First-principles data

crystal	space group	system	theory	atomic volume [Å³ per atom]
PdSiZr	Pnma	+1.5% biaxial strain in the (001) plane	PET-MAD-S 1.6 (machine-learned potential)	17